[r²SCAN] LaCu4As3 in P4/mmm: interband ε2 (0.5 eV) = 47, interband ε2 (0.75 eV) = 36, interband ε2 (1 eV) = 25, interband ε2 (1.25 eV) = 21, interband ε2 (1.5 eV) = 12, interband ε2 (2 eV) = 9.1
[r2SCAN+rVV10] YBi3 in Pmm2: interband ε2 (3 eV) = 14, interband ε2 (5 eV) = 7.6
[r²SCAN] Y7Al in Fm-3m: interband ε2 (3 eV) = 8.4, interband ε2 (5 eV) = 5.0
[r²SCAN] SrNiBN in P4/nmm: interband ε2 (3 eV) = 7.7, interband ε2 (5 eV) = 3.7